DFT results

Compound  Space group  Theory  Remark  Mixing energy relative to TiGeTe and TiSiTe in the P4/nmm structure [meV atom⁻¹]
Ti2SiGeTe2  P-4m2  HSE06  doubtful: it includes the strain energy of another functional's geometry  9.600
Ti4SiGe3Te4  I-42m  LDA  doubtful: it includes the strain energy of another functional's geometry  7.188